Within TASK, monoclinic TiBeCa$_3$N$_4$ (No. 5) is found to have a calculated band gap of 3.38 eV.

Within HSE06, monoclinic V$_2$CdO$_6$ (No. 6) is found to have a calculated band gap of 3.78 eV.